DFT results

PBEsol ΔSCF on r²SCAN+rVV10 geometries predicts that an N atom (bonded to 2 C and Ta) of intact adsorbed Ta(NtBu)(NEt2)3 on unpassivated silicon (100) in the p(2×2) tilted-dimer structure (coverage = 0.42/nm2) (remark: not checked against measurements; at best metastable, as a reacted form is lower) has a core-level N 1s binding-energy shift relative to N bonded to 2 C and Ta in gaseous Ta(NtBu)(NEt2)3 of 0.50 eV. PBEsol ΔSCF on r²SCAN+rVV10 geometries gives an N atom (in C2H6N; bonded to 2 C, and to 2 Zn of the surface) of the adsorbed product of the step SiH(NMe2)3 → SiH(NMe2)2* + NMe2* on adsorbate-free wurtzite-type ZnO(10-10) (coverage = 0.75/nm2) (remark: not checked against measurements; the product may have lower forms) an EB(N 1s) − EB(N 1s, N bonded to 2 C and Si in gas-phase SiH(NMe2)3) of -0.78 eV. PBEsol ΔSCF on r²SCAN+rVV10 geometries gives an N atom (in C6H16HfN2; bonded to 2 C and Hf; one of 2 alike) of the adsorbed product of the step O-Hf(NEtMe)3* + H → O-Hf(NEtMe)2* + HNEtMe (earlier: Hf(NEtMe)4 binds at O-H and loses NEtMe as HNEtMe) on (101) face of alpha-cristobalite SiO2 carrying 4.9 hydroxyls per square nanometre as single silanols (coverage = 0.61/nm2) (remark: not checked against measurements; the product may have lower forms) a binding-energy offset of the N 1s photoemission line from that of N bonded to one Hf and 2 C in Hf(NMeEt)4 gas of 0.17 eV. HSE06 ΔSCF on r²SCAN+rVV10 geometries gives an N atom (bonded to 2 C and Si, and to Ge of the surface; one of 2 alike) of intact adsorbed SiH(NMe2)3 on unpassivated germanium (100) in the p(2×2) tilted-dimer structure (coverage = 0.78/nm2) (remark: not checked against measurements) an EB(N 1s) − EB(N 1s, N bonded to 2 C and Si in gas-phase SiH(NMe2)3) of 1.33 eV. HSE06 ΔSCF gives an N atom (bonded to 4 Ga at 1.91 to 1.99 Å; 2.1 Å from the defect's centre; 1.5 Å into the GaN from the interface at the Ga face (0001) of GaN) at a Ga dangling bond (backed by three N) with added O (charge -1; 0.2 Å into the GaN from the interface at the Ga face (0001) of GaN) in a stack of SiO2 on the polar faces of GaN (remark: atoms' shifts narrowly missed their lab check; one small model of the interface) a N 1s CLS vs. the same atom with the defect absent of -0.94 eV. r²SCAN ΔSCF on r²SCAN+rVV10 geometries predicts that an N atom (bonded to 3 C, and to Cu of the surface) of intact adsorbed (3-dimethylaminopropyl)dimethylindium on bare Cu(111) (coverage 1.14 per nm²) (remark: not checked against measurements; partly dissociated, with a bond stretched by over 18%; at best metastable, as a reacted form is lower) has a core-level N 1s binding-energy shift (relative to N bonded to 3 C and In in gaseous InMe2(dmp), after adding the adsorbate-free surface's work function) of -1.08 eV, an initial-state part of the N 1s shift (relative to N bonded to 3 C and In in gaseous InMe2(dmp), after adding the adsorbate-free surface's work function) of 1.03 eV and a final-state (screening) part of the N 1s shift (relative to N bonded to 3 C and In in gaseous InMe2(dmp), after adding the adsorbate-free surface's work function) of -2.11 eV. PBEsol ΔSCF on r²SCAN geometries gives Cd replacing Ga next to Ge replacing Ga in hexagonal GaN (charge 0, atom: N with 1 Ge at 1.83 Å, 2 Ga at 1.93 to 1.94 Å and 1 Cd at 2.22 Å, 1.8 Å from the defect) (remark: such values missed their lab check) a N 1s BE shift vs. pristine crystal of 0.00 eV. PBEsol ΔSCF on r²SCAN+rVV10 geometries gives an N atom (in C11H24HfN3; bonded to 2 C and Hf; N-C 1.45 Å, N-Hf 2.12 Å) of reacted HfCp(NMe2)3 (turned into C11H24HfN3 (with H from the slab, on O)) on β-Si3N4(0001) surface with 6.0 OH and 6.0 NH groups per nm² (coverage = 0.67/nm2) (remark: not checked against measurements; the surface is metastable, as it has a lower form; other products may be lower) a nitrogen 1s core-electron binding-energy shift relative to N bonded to 2 C and Hf in gaseous HfCp(NMe2)3, averaged over 3 such atoms of -0.39 eV. PBEsol ΔSCF on r²SCAN+rVV10 geometries predicts that an N atom (bonded to 2 C and Si, and to Hf of the surface; one of 2 alike) of intact adsorbed SiH2(NEt2)2 on hydroxylated monoclinic HfO2 (-111) facet with 2.3 terminal OH and 2.3 μ-OH groups per nm² (coverage = 0.57/nm2) (remark: not checked against measurements) has a ΔEB(N 1s) vs. N bonded to 2 C and Si in gas-phase SiH2(NEt2)2 of -0.72 eV. PBEsol ΔSCF on HSE06 geometries predicts that an N atom (bonded to 3 Si at 1.67 to 1.79 Å; 3.3 Å from the defect's centre; 4.1 Å into the amorphous Si3N4 from the interface) at a Si dangling bond (backed by three N) with B in place of the Si (charge 0; 6.6 Å into the amorphous Si3N4 from the interface) in a stack of SiO2 on Si3N4 (remark: atoms' shifts narrowly missed their lab check; one small model of the interface) has a N 1s CLS vs. the same atom with the defect absent of -0.03 eV, an initial-state component of the N 1s CLS vs. the same atom in the defect-free cell of -0.04 eV and a screening part of the defect-induced N 1s core-level shift (same atom, with vs. without the defect) of 0.01 eV. HSE06 ΔSCF on r²SCAN+rVV10 geometries gives an N atom (bonded to 2 C, and to In of the surface) of intact adsorbed pyridine on bare, unpassivated (110) InP (coverage = 0.68/nm2) (remark: not checked against measurements; less sure, as electrons probably drifted into a level that the hole pulls down) a N 1s XPS binding-energy shift relative to N bonded to 2 C in gas-phase py of 0.17 eV.